compound & space group & functional & result \\
\hline
YPd6O8 & Fm-3m & r²SCAN & mean Bader charge (Y) 2.29 e; mean Bader charge (Pd) 0.95 e; mean Bader charge (O) -1.00 e \\
CaAgGa$_{2}$ & Pnma & r²SCAN & mean Bader charge (Ca) 1.36 e; mean Bader charge (Ag) -0.54 e; mean Bader charge (Ga) -0.41 e \\
TlCoScCl$_{6}$ & C2 & r2SCAN+U+rVV10 & mean Bader charge (Tl) 0.80 e; mean Bader charge (Co) 1.28 e; mean Bader charge (Sc) 2.02 e; mean Bader charge (Cl) -0.68 e \\
CaCu$_{3}$Ni$_{4}$O$_{12}$ & Im-3 & r2SCAN+U & mean Bader charge (Ca) 1.62 e; mean Bader charge (Cu) 1.32 e; mean Bader charge (Ni) 1.51 e; mean Bader charge (O) -0.97 e \\
Y$_{3}$Ni$_{2}$Zn$_{9}$ & Immm & r²SCAN & mean Bader charge (Y) 1.65 e; mean Bader charge (Ni) -0.56 e; mean Bader charge (Zn) -0.43 e \\
Rb$_{6}$AuI$_{5}$ & C2/m & r2SCAN+rVV10 & mean Bader charge (Rb) 0.82 e; mean Bader charge (Au) -0.81 e; mean Bader charge (I) -0.82 e \\
Li$_{2}$TaNbS$_{4}$ & P-6m2 & r²SCAN & mean Bader charge (Li) 0.89 e; mean Bader charge (Ta) 1.61 e; mean Bader charge (Nb) 1.51 e; mean Bader charge (S) -1.23 e \\
KGeBS4 & P21 & r²SCAN & mean Bader charge (K) 0.86 e; mean Bader charge (Ge) 1.43 e; mean Bader charge (B) 1.60 e; mean Bader charge (S) -0.97 e \\
Sn$_{4}$PoSe$_{3}$ & Pm & r2SCAN+rVV10 & mean Bader charge (Sn) 0.77 e; mean Bader charge (Po) -0.48 e; mean Bader charge (Se) -0.86 e \\
AuSe$_{6}$Br$_{2}$ & P-1 & r2SCAN+rVV10 & mean Bader charge (Au) 0.32 e; mean Bader charge (Se) 0.08 e; mean Bader charge (Br) -0.41 e \\
Ba3YTe4 & Cmmm & r2SCAN+rVV10 & mean Bader charge (Ba) 1.33 e; mean Bader charge (Y) 1.81 e; mean Bader charge (Te) -1.45 e \\
CsGeTaSe$_{5}$ & P-1 & r2SCAN+rVV10 & mean Bader charge (Cs) 0.82 e; mean Bader charge (Ge) 1.00 e; mean Bader charge (Ta) 1.95 e; mean Bader charge (Se) -0.75 e \\
La$_{5}$Sb$_{2}$ & C2/c & r2SCAN+rVV10 & mean Bader charge (La) 0.74 e; mean Bader charge (Sb) -1.85 e \\
BaPbMgBr6 & P-31c & r2SCAN+rVV10 & mean Bader charge (Ba) 1.60 e; mean Bader charge (Pb) 1.22 e; mean Bader charge (Mg) 1.72 e; mean Bader charge (Br) -0.76 e \\
SmMgTl & P-62m & r²SCAN & mean Bader charge (Sm) 1.37 e; mean Bader charge (Mg) 1.33 e; mean Bader charge (Tl) -2.70 e \\
K2Au2Se3 & C2/c & r2SCAN+rVV10 & mean Bader charge (K) 0.82 e; mean Bader charge (Au) -0.15 e; mean Bader charge (Se) -0.45 e \\